Computed values

free-standing (101) slab of polar orthorhombic (Pca21) HfO2 with 8 cation layers, c as polar axis, positive polar surface functionalized with OH⁻ and negative one with H⁺, areal density 2 per 36 Å² each by r2SCAN+rVV10 (remark: not checked against measurements) => average nearest-neighbour bond length in cation plane 7 starting from the polarisation's positive face 2.118 angstrom, average nearest-neighbour bond length in cation plane 8 starting from the polarisation's positive face 2.071 angstrom
free-standing (101) slab of polar orthorhombic (Pca21) Hf0.5Zr0.5O2 with 8 cation layers, polarization along c, alternating Hf and Zr planes, 2 F⁻ adsorbed on the positive surface and as many O replaced by F on the negative surface per 37 Å² cell by r2SCAN+rVV10 (remark: not checked against measurements; it may have no barrier to the lower form; only metastable) => average nearest-neighbour bond length in cation plane 7 starting from the polarisation's positive face 2.139 angstrom, average nearest-neighbour bond length in cation plane 8 starting from the polarisation's positive face 2.051 angstrom
a free-standing (111) film of 8 cation layers cut from cubic P-43m ZrO2, bare, held to its symmetry by r2SCAN+rVV10 (remark: not checked against measurements; keeps its phase only while its symmetry is held) => bond length averaged over cation layer 7 counting inward from the surface with the higher vacuum level E_vac 2.179 angstrom, bond length averaged over cation layer 8 counting inward from the surface with the higher vacuum level E_vac 2.180 angstrom